monoclinic AuTeI (P21/c, no. 14) by vdW-DF3-opt2 → calculated VBM–CBM gap 0.74 eV; vs measured: optical gap 0.9 eV (approximate value, spectral reflectance)